hydroxylated monoclinic HfO2(-111), with 2.3 terminal OH and 2.3 bridging OH per nm², F atom (bonded to C) of intact adsorbed CH2F2, coverage 0.76 per nm² / r2SCAN ΔSCF on r2SCAN+rVV10 geometries (remark: its lab check passed, but had no case like this) / core-level F 1s binding energy (from the vacuum level of the adsorbate-free surface, calibrated to one measured line): 693.11 eV